CrB-type VB, under biaxial strain of +1.2% in the (100) plane by PET-OMAD-S (machine-learned potential) => wavenumber of the lowest-lying optical phonon at the Brillouin zone centre (negative if imaginary) 277.1 cm⁻¹
Hf$_2$IrCo$_3$ (R$\bar{3}$m, rhombohedral) by HSE06 => magnetization M 0.77 μ_B/atom
HgSnSeTe (P3m1, trigonal) by r²SCAN => E$_f$ -0.15 eV per atom
HfTa2Mo (P4/mmm) by PET-MAD-S 1.6 (machine-learned potential) => wavenumber of the lowest-lying optical phonon at the Brillouin zone centre (negative if imaginary) 103.4 cm⁻¹
3R-MoS$_2$ (R3m, rhombohedral), under an applied pressure of 4 GPa by optPBE-vdW => wavenumber of the lowest-lying optical phonon at the Brillouin zone centre (negative if imaginary) 282.9 cm⁻¹
Zr2SnPtSe8 (P3m1), +3% biaxial strain in the (0001) plane by HSE06+D3(BJ) => mean atomic volume 23.7 Å³/atom
Sn2Ge2PAs3 (C2) by GGA-PBEsol => E$_f$ 0.13 eV per atom
Hf3Si2 (P4/mbm) by GGA-PBEsol (remark: without LO-TO splitting) => maximum zone-center phonon frequency (no LO-TO splitting) 420 cm⁻¹